Computed values

hexagonal BaAgAs (space group P6_3/mmc)
functional: LDA
bulk modulus: 58 GPa